DFT results

When the etch reaction MgO(s) + 2 Htfac(g) → Mg(tfac)2(g) + H2O(g) (tfac = trifluoroacetylacetonate) of MgO (bulk) [Fm-3m] is calculated with rev-vdW-DF2//r2SCAN+rVV10 (remark: only r2SCAN+rVV10 has a lab check's verdict), the ΔE_rxn per atom removed (overall reaction) is 0.13 eV.
When the reaction Ga* + 3 F* + 2 Hacac(g) → Ga vacancy + GaF(acac)2(g) + 2 HF(g) at a top Ga atom (originally bonded to 3 F and 2 O) on F-terminated β-Ga2O3(010) (11.6 F/nm²) (lateral cell area of 1.37 nm²) is calculated with rev-vdW-DF2//r2SCAN+rVV10 (remark: r2SCAN+rVV10 missed its lab check on which materials etch; the surface is metastable, as it has a lower form), the ΔE_rxn per atom removed (overall reaction) is 3.14 eV.
We ran HSE06-D3(BJ)//r2SCAN+rVV10 on the reaction Zn* + 2 Cl* + 2 HNMe2(g) → Zn vacancy + Zn(NMe2)2(g) + 2 HCl(g) at a top Zn atom (originally bonded to 4 Cl) on δ-ZnCl2(100) (1.82 nm² cell) (remark: r2SCAN+rVV10 missed its lab check on which materials etch) and found that its ΔE_rxn per atom removed (overall reaction) is 5.26 eV.
We ran HSE06-D3(BJ)//r2SCAN+rVV10 on the etch reaction GaF3(s) + 2 HI(g) → GaFI2(g) + 2 HF(g) of bulk GaF3 [R-3c] (remark: only r2SCAN+rVV10 has a lab check's verdict) and found that its ΔE_rxn per atom removed (overall reaction) is 1.14 eV.
We ran RPBE//r2SCAN+rVV10 on the etch reaction NiCl2(s) + HNMe2(g) → NiCl(NMe2)(g) + HCl(g) of NiCl2 (bulk) [R-3m] (remark: only r2SCAN+rVV10 has a lab check's verdict) and found that its ΔE_rxn per atom removed (overall reaction) is 1.52 eV.
When the etch reaction HfF4(s) + 3 H(Me2amd)(g) → HfF(Me2amd)3(g) + 3 HF(g) (Me2amd = N,N'-dimethylacetamidinate) of HfF4 (bulk) [C2/c] is calculated with ωB97M-V//r2SCAN+rVV10 (remark: only r2SCAN+rVV10 has a lab check's verdict), the ΔE_rxn per atom removed (overall reaction) is 3.86 eV.
When the reaction Zr* + 4 F* + SiBr4(g) → Zr vacancy + ZrF3Br(g) + SiFBr3(g) at a top Zr atom (originally bonded to 6 F) on β-ZrF4(-111) slab (lateral cell area of 1.80 nm²) is calculated with HSE06-D3(BJ)//r2SCAN+rVV10 (remark: r2SCAN+rVV10 missed its lab check on which materials etch), the ΔE_rxn per atom removed (overall reaction) is 2.14 eV.
When the reaction Hf* + 4 F* + Al(CH3)3(g) → Hf vacancy + HfF3(CH3)(g) + AlF(CH3)2(g) at a top Hf atom (originally bonded to 5 F and 1 O) on amorphous HfO2 film surface carrying 6.7 fluorine atoms per nm² (lateral cell area of 1.19 nm²) is calculated with HSE06-D3(BJ)//r2SCAN+rVV10 (remark: r2SCAN+rVV10 missed its lab check on which materials etch; one patch of a glass that a learned potential made; the surface is metastable, as it has a lower form), the ΔE_rxn per atom removed (overall reaction) is 4.09 eV.